Computed values

We ran r2SCAN on the (111) surface of L12 AuCu3 in Pm-3m (6.4 Å film) and found that its computed E_g is 0.00 eV. Experimentally, bulk AuCu3 (Pm-3m) has a band gap of 0 eV (a metal, no gap).